{"formula": "cubic intermetallic Ag3Hg", "sg": "Pm-3m", "xc": "r2SCAN+rVV10", "cell volume per atom [A^3/atom]": 18}